First-principles data

Calculations on Al3InGa2P3As3 in Cm with PET-MAD-S 1.6 (machine-learned potential) yield a formation energy per atom of -0.55 eV/atom.